DFT results

LDA gives monoclinic ordered Hg$_{0.75}$Zn$_{0.25}$Se$_{0.25}$S$_{0.5}$Te$_{0.25}$ (Cm, #8) (remark: doubtful: it includes the strain energy of another functional's geometry) a mixing energy relative to Hg$_3$ZnS$_3$Te and Hg$_3$ZnSe$_3$Te in the R3m structure of 2.416 meV atom⁻¹.